First-principles data

1. KNp2Te6 (Immm, orthorhombic), (001) plane strained biaxially by +1%: r2SCAN meta-GGA theoretical band gap 0.00 eV
2. HfPtSe4 (P1, triclinic): MACE-MPA-0+D3(BJ) (machine-learned potential) bulk modulus B 38 GPa
3. LaMnIn5 (P4/mmm, tetragonal), (100) plane strained biaxially by +1%: DFT (PBEsol) net magnetization 0.38 μB per atom
4. Y4PtGa3 (Imm2, orthorhombic): SevenNet-l3i5 (machine-learned potential) cell volume per atom 23.8 Å³ per atom
5. Cs4CdSc2Cl12 (R-3m, rhombohedral): PET-OMAD-S (machine-learned potential) min. optical phonon freq. at Γ (imag. as negative) 34.90 1/cm
6. Ca2AlGaN2 (P4mm, tetragonal): SevenNet-0 (machine-learned potential) bulk modulus B 69 GPa
7. HgAlBr4 (P-1, triclinic): r2SCAN+D3(BJ) hole effective mass (harmonic mean over directions) 1.209 m_e
8. Ca3Sc2Cr2As2O5 (I4/mmm): r2SCAN meta-GGA (remark: doubtful: it includes the strain energy of another functional's geometry) ΔHf -2.48 eV/atom